Computed values

monoclinic HfO2(001) after amination to coverages of 3.8 nm⁻² bridging NH2 and 3.8 nm⁻² bridging OH, reaction O-H* + MoO2Cl2 → O-MoO2Cl* + HCl at a full inhibitor layer of aniline (bound by aniline + NH2* → C6H6N* + NH3; 3.8 per nm²), 1.06 nm² supercell by HSE06-D3(BJ)//r2SCAN+rVV10 (remark: not checked against measurements; from a constrained structure, not a true saddle; the slab has a lower form) => transition-state energy (relative to the separated reactants) 1.11 eV, activation barrier (from the adsorbed state) 1.84 eV, shift of the transition-state energy by the inhibitor (inhibited less uninhibited surface, each at its best site) 1.91 eV